First-principles data

According to r2SCAN+rVV10, AlCoRuZr (#44) has a density of states within about 0.4 eV of the Fermi energy of 0.188 states/eV per atom.
At the r2SCAN+rVV10 level, aluminum incorporated on the gallium sublattice in D03 GaFe3 (#225) (1/8 substitution) shows a density of states within about 0.4 eV of the Fermi energy of 0.741 states/eV per atom, a spin polarisation near the Fermi level of -54.65 %, a net spin magnetization integrated over the cell of 60.4 μB and a largest local spin magnetic moment μ_spin of 2.683 μB.
At the GGA-PBEsol level, Cd substituting for In (site 2 of 3) in In5Se6 (C2/m) (1 in 15) shows a density of states within about 0.4 eV of the Fermi energy of 0.236 states/eV per atom.
According to GGA-PBEsol, a (0001)-oriented surface of cobalt(III) selenide (#167) (7.7 Å thick) has a density of states within about 0.4 eV of the Fermi energy of 0.632 states/eV per atom.
According to GGA-PBEsol, N substituting for C in Hf2Ru6C (Fm-3m) (1 in 4) has a density of states within about 0.4 eV of the Fermi energy of 0.981 states/eV per atom.
According to mBEEF, HfZr2N3 (P-6m2) has a density of states within about 0.4 eV of the Fermi energy of 0.237 states/eV per atom.
At the HSE06+D3(BJ) level, 1T-titanium diselenide shows a density of states within about 0.4 eV of the Fermi energy of 0.150 states/eV per atom.
At the r2SCAN+rVV10 level, manganese incorporated on the ruthenium sublattice in Heusler GaRu2V (1/16 substitution) shows a density of states within about 0.4 eV of the Fermi energy of 0.240 states/eV per atom.